{"compound": "α-cristobalite SiO2(101) terminated by 4.9 non-geminal single silanol groups per nm²", "system": "reaction O-WF5* + BEt3 → O-WEtF4* + BEt2F (ligand swap with a co-reactant; following O-H* + WF6 → O-WF5* + HF; the grafted W is bonded to one O of the surface), lateral cell area of 1.63 nm²", "method": "HSE06-D3(BJ)//r2SCAN+rVV10", "remark": "not checked against measurements", "ΔE‡ (from the adsorbed state) [eV]": 1.44, "E_TS relative to separated reactants [eV]": 0.85, "reverse reaction barrier relative to the adsorbed product state [eV]": 1.22, "overall reaction barrier, maximum energy rise from any state to a subsequent state, including product desorption [eV]": 1.44}
{"compound": "rock salt Al0.75Sc0.25N with Ti on 12.5% of the cation sites and compensating vacancies on 4.17% of the cation sites", "system": "stress-free, one quasi-random Al28Sc12Ti6N48 cell", "method": "HSE06 on r2SCAN+rVV10 geometries", "remark": "the same calculation in r2SCAN+rVV10 missed its lab check", "ΔE relative to wurtzite [meV per formula unit]": 47.1}
{"compound": "amorphous indium-zinc oxide (1:5 In:Zn)", "system": "Zn atom (neighbours O at 1.89, 1.96 and 2.00 Å; H at 1.71 Å; nearest metal Zn at 2.77 Å; 1.71 Å from the defect) at an O vacancy holding one H (charge +1; as H on metal; the missing O was bonded to 1 In and 3 Zn; nearest metals Zn at 1.9 Å, Zn at 2.0 Å, In at 2.4 Å, Zn at 2.8 Å and Zn at 3.1 Å)", "method": "r2SCAN", "remark": "not checked against measurements; a learned potential made the glass; without the cell's charged background, about 0.2 eV higher per unit of positive charge; with the core hole its sign may differ", "initial-state Zn 1s core-level binding energy shift relative to the Zn average in the defect-free film [eV]": 0.73, "initial-state ΔBE(Zn 1s) vs. the same atom without the defect [eV]": 0.69}
{"compound": "reaction Ir(acac)2* + H* → Ir(acac)* + Hacac* on Si-terminated IrSi(011) (axes b < a < c)", "system": "Hacac: acetylacetone (enol), acac: acetylacetonate", "method": "rev-vdW-DF2", "remark": "this method puts whole depositions too far uphill", "ΔE of reaction with adsorbates at infinite separation [eV]": -0.02}